Computed values

Mg2NiO4 (Cmmm) was studied in r2SCAN meta-GGA, where its formation energy with respect to competing phases equals -35 meV per atom. Within r2SCAN meta-GGA, Sc₃MgO (No. 221) is found to have a formation energy with respect to competing phases of -21 meV per atom and a DOS at the Fermi level of 0.52 per eV per atom.